Simulation summary

compound	space group	theory	remark	result
AcRuGe	P4/nmm	r²SCAN	-	magnetic moment per atom 0.00 μ_B/atom
Th2O2TeS	P4/nmm	r²SCAN+rVV10	-	E_form -3.17 eV per atom
Ba2Sr2HfZr3O12	P21	HSE06	-	calculated energy band gap 5.05 eV
Nb3Al2C	P4132	r²SCAN	-	compression modulus 199 GPa
KTlGa2S4	C2/c	HSE06	-	calculated energy band gap 3.20 eV
PbBiVO5	P-1	r²SCAN	-	V/N 15.9 Å3/atom
Li2Hf3N4	R-3m	r²SCAN	-	V/N 10.6 Å3/atom
Ta2GaC MAX phase (0001)	-	r²SCAN	on the Ta side of (0001), with the saddle 0.42 eV below the gas	activation barrier E_a for dissociative adsorption of H2O(g) calculated with the r2SCAN functional 0.00 eV